DFT results

compound  symmetry  case  method  remark  result
CdSnTe2  Cmmm  +4.5% shear strain between [010] and [001]  GGA-PBE  -  E_strained − E_unstrained 2.988 meV/atom; shearing stress 0.692 GPa
CHfNTi  P4/mmm  +1.6% uniaxial strain along [001]  PET-OMAD-S (machine-learned potential)  -  E_strained − E_unstrained 4.658 meV/atom; uniaxial stress (tension positive) 8.284 GPa
HfZrSiGeTe8  -  sheet, +2% uniaxial strain along a shortest lattice vector, other dimensions held  SevenNet-l3i5 (machine-learned potential)  -  E_strained − E_unstrained 1.680 meV/atom; σ_2D (uniaxial, tensile positive) 0.722 N/m
CSi3  R3m  -1.2% biaxial strain in the (0001) plane  GGA-PBEsol  doubtful  E_strained − E_unstrained 2.575 meV/atom
ordered Ga0.5Al1.5O3  R3  +3% uniaxial strain along [0001], other dimensions held  GGA-PBEsol  -  E_strained − E_unstrained 9.993 meV/atom; uniaxial stress (tension positive) 12.39 GPa
rhombohedral GeTe  -  +0.8% biaxial strain in the (11-20) plane  PET-OMat-S (machine-learned potential)  -  E_strained − E_unstrained 0.623 meV/atom; average in-plane stress (tensile positive) 0.409 GPa
rutile-type ZrO2  P42/mnm  +3.6% biaxial strain in the (001) plane  GGA-PBEsol  -  E_strained − E_unstrained 31.84 meV/atom; average in-plane stress (tensile positive) 10.86 GPa
willemite-II N4Si3  I-43d  +2% biaxial strain in the (001) plane  GFN1-xTB (tight binding)  -  E_strained − E_unstrained 7.732 meV/atom; average in-plane stress (tensile positive) 5.916 GPa
rock-salt BaS  -  +1.5% biaxial strain in the (001) plane, other dimensions held  SevenNet-l3i5 (machine-learned potential)  -  E_strained − E_unstrained 4.407 meV/atom; average in-plane stress (tensile positive) 1.328 GPa
PdTe2  P-3m1  +3.6% biaxial strain in the (0001) plane  CHGNet 0.3.0 (machine-learned potential)  -  E_strained − E_unstrained 5.847 meV/atom; average in-plane stress (tensile positive) 0.850 GPa
B2NP  R3m  -0.8% biaxial strain in the (0001) plane  PET-OMAD-S (machine-learned potential)  -  E_strained − E_unstrained 1.610 meV/atom; average in-plane stress (tensile positive) -3.789 GPa
alpha-P2Zn3  P42/nmc  +1.6% uniaxial strain along [100]  GGA-PBE  -  E_strained − E_unstrained 1.303 meV/atom; uniaxial stress (tension positive) 1.543 GPa